Compound	Space group	System	Theory	Remark	Result	experimental value
NbSiC2	P3m1, no. 156	ε_[1-100] = -0.75%, uniaxial	PBEsol	-	theoretical band gap 0.00 eV	-
tetragonal zirconia	-	-	GLLB-SC	-	theoretical smallest direct gap 7.255 eV	ZrO2 (tetragonal, P42/nmc): smallest direct gap = 5.87 eV (film, nanostructure, 5 nm layers in Al2O3 nanolaminate, Al2O3 absorption subtracted, optical transmission and reflection)
WGeSi	Amm2, no. 38	ε_[010] = +1%, uniaxial	r2SCAN	-	energy relative to the unstrained cell 1.711 meV/atom; uniaxial stress, positive in tension 4.067 GPa	-
PtCu6	R-3m, no. 166	under biaxial strain of -1% in the (0001) plane	r2SCAN	-	lattice constant a 2.590 Å; lattice constant c 43.84 Å; density 11.27 g/cm³; mean distance to the nearest neighbour 2.528 Å; shortest distance from Pt to its first shell of neighbours 2.590 Å; longest distance from Pt to its first shell of neighbours 2.685 Å	-
LiAuCuAl	F-43m	-	PBEsol	-	volume 13.6 Å³ per atom	-
IrRuSi2	Pmn2_1, no. 31	-	SCAN	doubtful: it includes the strain energy of another functional's geometry	energy of formation -0.70 eV per atom	-
FeCo2Pd	P4/mmm, no. 123	-	PBEsol	-	lowest optical phonon at the zone centre (negative if imaginary) 138.9 cm⁻¹	-
B3AlN2As2	P3m1, no. 156	-	MACE-MPA-0 (machine-learned potential)	-	lowest optical phonon at the zone centre (negative if imaginary) 76.22 cm⁻¹	-